| formula | space group | theory | computed VBM–CBM gap [eV] | experimental value |
|---|---|---|---|---|
| BN | Amm2 | DFT-HSE06 | 1.90 | BN (hexagonal, P63/mmc): band gap = 5.9 eV |
| HfS3Sn | No. 148 | r2SCAN+rVV10 | 0.70 | - |
| Li2LaSiN3 | C2/m | DFT-HSE06 | 2.39 | - |
| KMgSb | F-43m | DFT-HSE06 | 1.25 | - |